We ran r2SCAN+rVV10 on Ca3NBr3 [P21/m] and found that its net magnetic moment μ is 0.0 Bohr magnetons per atom.

When La<sub>3</sub>AlS<sub>6</sub> [Cmc2<sub>1</sub>] is calculated with DFT-r2SCAN, the net magnetic moment μ is 0.0 Bohr magnetons per atom.

When LiNi2O4 [Imma] is calculated with DFT-HSE06, the net magnetic moment μ is 0.1 Bohr magnetons per atom.

We ran DFT-r2SCAN on EuGe<sub>3</sub> [P6<sub>3</sub>/mmc] and found that its net magnetic moment μ is 0.0 Bohr magnetons per atom.

We ran r2SCAN+D4 on C<sub>6</sub>H<sub>7</sub>O<sub>2</sub>N<sub>3</sub> [P2<sub>1</sub>2<sub>1</sub>2<sub>1</sub>] and found that its net magnetic moment μ is 0.0 Bohr magnetons per atom.

When (CH<sub>7</sub>N<sub>4</sub>)(N<sub>2</sub>SO<sub>2</sub>F<sub>5</sub>) [P-1] is calculated with r2SCAN+rVV10, the net magnetic moment μ is 0.0 Bohr magnetons per atom.

We ran DFT-r2SCAN on YIrGe<sub>2</sub> [Immm] and found that its net magnetic moment μ is 0.0 Bohr magnetons per atom.

We ran DFT-r2SCAN on ScRh2Sn2 [Pmmn] and found that its net magnetic moment μ is 0.0 Bohr magnetons per atom.

We ran DFT-r2SCAN on SrY<sub>2</sub>O<sub>4</sub> (strontium yttrium oxide) [Pnma] and found that its net magnetic moment μ is 0.0 Bohr magnetons per atom.

When Sc<sub>3</sub>CoC<sub>4</sub> [Immm] is calculated with DFT-r2SCAN, the net magnetic moment μ is 0.0 Bohr magnetons per atom.

When Ba<sub>2</sub>Sn<sub>2</sub>Bi [Cmmm] is calculated with DFT-r2SCAN, the net magnetic moment μ is 0.0 Bohr magnetons per atom.

We ran r2SCAN+rVV10 on CsCu<sub>2</sub>Br<sub>3</sub> [Cmcm] and found that its net magnetic moment μ is 0.0 Bohr magnetons per atom.

We ran DFT-r2SCAN on ThCoSi<sub>3</sub> [I4mm] and found that its net magnetic moment μ is 0.0 Bohr magnetons per atom.

When Ga<sub>4</sub>SnSb<sub>2</sub>Te [I-42m] is calculated with DFT-HSE06, the net magnetic moment μ is 0.0 Bohr magnetons per atom.

We ran DFT-r2SCAN on LiPN<sub>2</sub> [I-42d] and found that its net magnetic moment μ is 0.0 Bohr magnetons per atom.

When Ge2SeS [Pmc21] is calculated with r2SCAN+rVV10, the net magnetic moment μ is 0.0 Bohr magnetons per atom.